Q: What does r2SCAN give for Al2InGaN4 (I-4)?
A: The speed of sound (shear waves, polycrystal) is 4.457 km s⁻¹ and the elastic Debye temperature θ_D is 648.5 K.